Computed values

Task: estimate the an optimally tuned hybrid (PBE-based, with a spin-orbit correction) result for ordered Ga0.25Al0.75N in #31.
Answer: calculated excess of the least direct gap over the band gap, by the optimally tuned hybrid 0.00 eV

Task: estimate the an optimally tuned hybrid (PBE-based) result for BaSm2O4 in Pnma (remark: 4f levels left out).
Answer: calculated excess of the least direct gap over the band gap, by the optimally tuned hybrid 0.00 eV, tuned share of exact exchange at short range 24.6 % and spread of the Wannier function that it's tuned on 1.42 Å²

Task: estimate the an optimally tuned hybrid (PBE-based, with a spin-orbit correction) result for the thallium telluride Tl2Te3 in #15.
Answer: calculated excess of the least direct gap over the band gap, by the optimally tuned hybrid 0.09 eV

Q: What does an optimally tuned hybrid (PBE-based, with a spin-orbit correction) give for ZnIn2Te4 in I-4?
A: The calculated excess of the least direct gap over the band gap, by the optimally tuned hybrid is 0.00 eV.

Task: estimate the an optimally tuned hybrid (PBE-based, with a spin-orbit correction) result for Ca3AlAs3 in Pnma.
Answer: calculated excess of the least direct gap over the band gap, by the optimally tuned hybrid 0.00 eV

Task: estimate the an optimally tuned hybrid (PBE-based, with a spin-orbit correction) result for wurtz-kesterite Cu2ZnSiS4.
Answer: calculated excess of the least direct gap over the band gap, by the optimally tuned hybrid 0.00 eV

Q: What does an optimally tuned hybrid (PBE-based, with a spin-orbit correction) give for In2MoO6 in P42/mnm?
A: The calculated excess of the least direct gap over the band gap, by the optimally tuned hybrid is 0.00 eV.

Task: estimate the an optimally tuned hybrid (PBE-based, with a spin-orbit correction) result for the barium yttrium silver telluride BaYAgTe3 in #63.
Answer: calculated excess of the least direct gap over the band gap, by the optimally tuned hybrid 0.39 eV

Task: estimate the an optimally tuned hybrid (PBE-based, with a spin-orbit correction) result for BaGa(BO3)F2 in #190.
Answer: calculated excess of the least direct gap over the band gap, by the optimally tuned hybrid 0.27 eV

Q: What does an optimally tuned hybrid (PBE-based, with a spin-orbit correction) give for wurtzite-derived Zn3MoN4?
A: The calculated excess of the least direct gap over the band gap, by the optimally tuned hybrid is 0.27 eV.

Q: What does an optimally tuned hybrid (PBE-based, with a spin-orbit correction) give for Cu2MgSiSe2S2 in #5?
A: The calculated excess of the least direct gap over the band gap, by the optimally tuned hybrid is 0.00 eV.

Task: estimate the an optimally tuned hybrid (PBE-based, with a spin-orbit correction) result for orthorhombic CaZrO3 in Pnma.
Answer: calculated excess of the least direct gap over the band gap, by the optimally tuned hybrid 0.00 eV

Q: What does an optimally tuned hybrid (PBE-based) give for the cesium erbium oxide CsErO2 in #194 (remark: 4f levels left out)?
A: The calculated excess of the least direct gap over the band gap, by the optimally tuned hybrid is 0.32 eV, the tuned share of exact exchange at short range is 25.6 % and the spread of the Wannier function that it's tuned on is 1.61 Å².

Task: estimate the an optimally tuned hybrid (PBE-based) result for Li3VO4 in Pmn21.
Answer: calculated excess of the least direct gap over the band gap, by the optimally tuned hybrid 0.06 eV, tuned share of exact exchange at short range 25.9 % and spread of the Wannier function that it's tuned on 0.99 Å²

Q: What does an optimally tuned hybrid (PBE-based, with a spin-orbit correction) give for BaSbF5 in #57?
A: The calculated excess of the least direct gap over the band gap, by the optimally tuned hybrid is 0.17 eV.

Q: What does an optimally tuned hybrid (PBE-based, with a spin-orbit correction) give for AgCuZnGeTe4 in #82?
A: The calculated excess of the least direct gap over the band gap, by the optimally tuned hybrid is 0.00 eV.

Q: What does an optimally tuned hybrid (PBE-based, with a spin-orbit correction) give for the zinc beryllium selenide ZnBe2Se3 in #9?
A: The calculated excess of the least direct gap over the band gap, by the optimally tuned hybrid is 0.44 eV.

Task: estimate the an optimally tuned hybrid (PBE-based, with a spin-orbit correction) result for Mg5Te4S in I-4m2.
Answer: calculated excess of the least direct gap over the band gap, by the optimally tuned hybrid 0.00 eV

Task: estimate the an optimally tuned hybrid (PBE-based, with a spin-orbit correction) result for delafossite AgAlO2 in #166.
Answer: calculated excess of the least direct gap over the band gap, by the optimally tuned hybrid 1.29 eV

Task: estimate the an optimally tuned hybrid (PBE-based, with a spin-orbit correction) result for BeSiAsP in Cc.
Answer: calculated excess of the least direct gap over the band gap, by the optimally tuned hybrid 0.00 eV

Task: estimate the an optimally tuned hybrid (PBE-based, with a spin-orbit correction) result for SrP in P-62m.
Answer: calculated excess of the least direct gap over the band gap, by the optimally tuned hybrid 0.76 eV

Q: What does an optimally tuned hybrid (PBE-based, with a spin-orbit correction) give for ordered CuIn0.5Al0.5Se1.5S0.5 in #1?
A: The calculated excess of the least direct gap over the band gap, by the optimally tuned hybrid is 0.00 eV.

Q: What does an optimally tuned hybrid (PBE-based) give for zinc-blende BeS in #216?
A: The calculated excess of the least direct gap over the band gap, by the optimally tuned hybrid is 2.78 eV, the tuned share of exact exchange at short range is 36.2 % and the spread of the Wannier function that it's tuned on is 1.84 Å².

Q: What does an optimally tuned hybrid (PBE-based, with a spin-orbit correction) give for Cs2GeTe4 in Pnma?
A: The calculated excess of the least direct gap over the band gap, by the optimally tuned hybrid is 0.04 eV.